Calculated properties

pristine TiN(100) compared to amorphous Si3N4 bearing NH2 (4.3 nm⁻²) and NH (4.3 nm⁻²), initial uptake of (2,4-dimethylpentadienyl)(ethylcyclopentadienyl)ruthenium after the inhibitor acetic acid (100 Pa; a layer with a one-molecule gap in each cell wherever it stays), under 10 Pa of precursor / transition-state theory on optB88-vdW//r²SCAN+rVV10 (no better than guessing on published processes) (remark: r2SCAN+rVV10 missed its lab check on sticking probabilities; first steps on ideal surfaces, not a film's selectivity; one patch of a glass that a learned potential made; the slab has a lower form; this approach missed its lab check on selectivity; uptake on Si3N4 is rough; uptake on TiN(100) is rough) / orders of magnitude in uptake-rate ratio, TiN(100) over Si3N4, at 250 °C -0.3 / orders of magnitude in uptake-rate ratio, TiN(100) over Si3N4, at 350 °C -0.2